Computed values

formula	symmetry	theory	calculated band gap [eV]
monoclinic PbBiVO5	C2/m	hybrid DFT (HSE06)	3.70
Sr3TeO6	P21/c	hybrid DFT (HSE06)	5.23